- Al diffusion along the Σ17 (530)[001] symmetric tilt grain boundary in bcc Mo: GGA-PBEsol (remark: the same calculation in r2SCAN missed its lab check) substitutional aluminum energy relative to the most stable aluminum state there 0.00 eV, relative energy of the substitutional Al–vacancy pair on Mo sites, referenced to the most stable Al state there 1.34 eV, ΔE of the Al interstitial or interstitialcy vs. the most stable Al configuration there 1.14 eV
- Al diffusion along the Σ13 (320)[001] symmetric tilt grain boundary in fcc Cu: r2SCAN meta-GGA (remark: this method missed its lab check) substitutional aluminum energy relative to the most stable aluminum state there 0.00 eV, relative energy of the substitutional Al–vacancy pair on Cu sites, referenced to the most stable Al state there 0.25 eV, ΔE of the Al interstitial or interstitialcy vs. the most stable Al configuration there 0.28 eV